Calculated properties

## Zr3InB4 (Pmmm)
vdW-DF-cx results
N(E) within ~0.2 eV of E_F: 0.332 states/eV per atom

## tetragonal LaAuGa₆ (P4/mmm, #123)
r²SCAN-L results
calculated bandgap energy: 0.0 eV

## cubic Ag₄LaY (F4̄3m, #216)
mBEEF results
E_f: -0.2 eV per atom

## monoclinic CaGeSe₂ (Pm, #6)
optB86b-vdW results
E_f: -1.2 eV per atom